First-principles data

Q: What does SCAN give for SiGe2C in P-4m2, No. 115 (+1.5% strain applied along the [100] axis)?
A: The density of states within about 0.2 eV of the Fermi energy is 0.055 states/eV per atom.

Q: What does DFT (PBE) give for ZrHf4C4P in R3m, No. 160?
A: The density of states within about 0.2 eV of the Fermi energy is 0.147 states/eV per atom.

Task: estimate the SCAN result for Ti2CN in Pmmn, No. 59 (+1.6% strain applied along the [010] axis).
Answer: density of states within about 0.2 eV of the Fermi energy 0.283 states/eV per atom

Q: What does LDA+U give for H2CoO2 in P-3m1 (-1.5% biaxial strain in the (0001) plane) (remark: doubtful: the average over energy may be far from the value at the Fermi level itself, and can even change the other way)?
A: The density of states within about 0.2 eV of the Fermi energy is 0.862 states/eV per atom.

Task: estimate the optB88-vdW result for niggliite (SnPt) (uniaxial ε_[11-20] = -3%, ε_⊥ = 0).
Answer: density of states within about 0.2 eV of the Fermi energy 0.397 states/eV per atom, mean Fermi speed 9.095 10⁵ m/s, E_strain 9.865 meV per atom and uniaxial stress (+ tensile, − compressive) -4.981 GPa

Q: What does DFT (PBE) give for titanium disilicide in Fm-3m, No. 225?
A: The density of states within about 0.2 eV of the Fermi energy is 1.017 states/eV per atom, the mean Fermi speed is 3.839 10⁵ m/s, the spin polarization near E_F is 23.50 % and the largest on-site spin moment is 0.431 μB.

Q: What does DFT-LDA give for GeSb2Se2Te2 in R-3m, No. 166?
A: The density of states within about 0.2 eV of the Fermi energy is 0.120 states/eV per atom.

Task: estimate the DFT (PBEsol) result for Pd3In2CuSn2 in Pmm2.
Answer: density of states within about 0.2 eV of the Fermi energy 0.356 states/eV per atom

Task: estimate the PBE+D3(BJ) result for WNbS2Te2 in P3m1, No. 156.
Answer: density of states within about 0.2 eV of the Fermi energy 0.636 states/eV per atom

Q: What does rev-vdW-DF2 give for HfZr3N4 in C2/m (+1.6% uniaxial strain along [010])?
A: The density of states within about 0.2 eV of the Fermi energy is 0.315 states/eV per atom.

Task: estimate the DFT (PBEsol) result for NiIr2CoSi4 in Pm, No. 6 (biaxial ε_∥ = -1.5%, (001) plane).
Answer: density of states within about 0.2 eV of the Fermi energy 0.297 states/eV per atom

Q: What does DFT (PBEsol) give for AlNaSi in P4/nmm, No. 129?
A: The density of states within about 0.2 eV of the Fermi energy is 0.157 states/eV per atom.

Task: estimate the r2SCAN meta-GGA result for diplatinum silicide in I4/mmm, No. 139 (+1% biaxial (001) strain at constant perpendicular cell length).
Answer: density of states within about 0.2 eV of the Fermi energy 0.254 states/eV per atom, mean Fermi speed 10.47 10⁵ m/s, E_strain 5.070 meV per atom and direction-averaged in-plane stress σ_ip (positive for tension) 5.107 GPa

Q: What does DFT (PBE) give for W3GeSi5 in Cm, No. 8 (remark: doubtful)?
A: The density of states within about 0.2 eV of the Fermi energy is 0.109 states/eV per atom.

Task: estimate the DFT-LDA result for Al2NBr in P-6m2, No. 187 (same cell size and shape as Ga2NBr).
Answer: density of states within about 0.2 eV of the Fermi energy 0.069 states/eV per atom

Task: estimate the r2SCAN meta-GGA result for RuNi in R-3m, No. 166.
Answer: density of states within about 0.2 eV of the Fermi energy 1.415 states/eV per atom and mean Fermi speed 3.268 10⁵ m/s